Calculated properties

Crystal, Symmetry, Case, Theory, Remark, Result, experiment
BiI3-type VBr₃, -, "2D sheet, layer count 2", rev-vdW-DF2, -, average nearest-neighbor distance 2.528 Å; z_max − z_min of the atomic positions 9.017 Å; mean interlayer distance 6.096 Å, -
WN(101̄0) surface, P6₃mc, 9.9 Å thick layer, LDA, -, density of states within about 0.4 eV of the Fermi energy 0.596 states/eV per atom, -
MgCdZn₂O₄(010) surface, Amm2, 3.9 Å thick layer, GGA-PBEsol, -, surface energy γ 2.6 J/m², -
Sc₄Al₃GaO₁₂, R3, -, GGA-PBE, doubtful: it includes the strain energy of another functional's geometry, ScAlO₃–ScGaO₃ mixing energy (R32 endmembers as reference) 0.076 meV/atom, -
BaScO2I, Cmcm, "(100) surface, 12.1 Å film", revPBE, doubtful: it includes the strain energy of another functional's geometry, surface energy γ 0.9 J/m², -
In3PAs2, C2221, "(110) surface, 17.1 Å film", TPSS, -, ionization potential 4.9 eV, -
Sn₂Ge₄TeSe₅, P1, -, LDA, -, volume per atom 24 Å³ per atom, -
TiW2NbO8, Pmmm, -, GGA-PBE, -, volume per atom 11 Å³ per atom, -
m-Li₂ZrO₃(010) surface, -, 13.6 Å thick layer, r²SCAN, doubtful: it includes the strain energy of another functional's geometry, surface energy γ 2.6 J/m², -
Ga₄TeSeS₂, P3m1, "Br(Te), 1 out of 4", PBE+rVV10L, doubtful: it includes the strain energy of another functional's geometry, substitution energy E_sub -0.2 eV, -
HfSiC₂(112̄0) surface, R3m, 8.2 Å thick layer, HSE06@PBE, -, calculated energy band gap 1.5 eV, -
ordered SnS₁.₅Se₀.₅, Imm2, "As(Se), 1 out of 4", r²SCAN, -, unit cell dimension a 7.309 Å; b lattice parameter 7.589 Å; lattice parameter c 10.64 Å; mean dopant–neighbour distance over the 3 closest atoms 2.700 Å; ΔV_atom/V_atom 0.112 %, -
wurtzite InN, P63mc, "(10-10) surface, 15.5 Å film", GGA-PBE, -, calculated E_g (direct) 0.164 eV, "bulk InN (wurtzite, P63mc): band gap 0.7 eV (298 K, approximate)"
ordered Ge₀.₁Si₀.₉, Cm, "V(Si)⁰ (site 1 of 9), 30 atoms per supercell", GGA-PBE, -, average nearest-neighbor outward relaxation at the defect site -0.585 Å; largest displacement of a host atom 2.113 Å, -
CaMn₂Sb₂, P3̄m1, "Ca(Sb)⁰, -2.4% biaxial strain in the (0001) plane of the ordered structure, 30-atom supercell, referenced to the pure elements", MACE-MPA-0 (machine-learned potential), -, energy of formation 3.0 eV, -
trigonal Te(0001) surface, -, 9.9 Å thick layer, LDA, -, WF 4.6 eV, "Te (P3121): work function 4.7 eV (polycrystal, preferred literature value)"
ordered Cd₀.₂₅Zn₀.₇₅S(112̄0) surface, P3m1, 3.9 Å thick layer, PBE+D3(BJ), -, EA 3.0 eV, -
CuAlTe2, I-42d, "(110) surface, 4.2 Å film", GGA-PBEsol, -, average nearest-neighbor distance 2.542 Å; slab thickness between the outermost nuclei 3.059 Å; minimum atomic pair distance r_min 2.489 Å, -
ordered LuSe₀.₇₅S₀.₂₅, Pm3̄m, -, r²SCAN, -, formation energy from the elements -1.8 eV/atom, -
Cd₃SeTe₂, Cm, -, PET-OMat-S (machine-learned potential), -, formation energy from the elements -0.5 eV/atom, -
ordered W₀.₅Mo₀.₅O₃, Pm, "Ta(W), 1 out of 4", rVV10, doubtful, substitution energy E_sub -0.1 eV, -
CaCdZn₂O₄, Amm2, -, BLYP+D3, -, volume per atom 15 Å³ per atom, -
PdCo₂Si₆(101̄1) surface, P3̄m1, 9.3 Å thick layer, LDA, -, density of states within about 0.2 eV of the Fermi energy 0.409 states/eV per atom, -
Ba₃Al₃Si₂Ge, R32, -, optB88-vdW, -, density of states within about 0.4 eV of the Fermi energy 0.536 states/eV per atom, -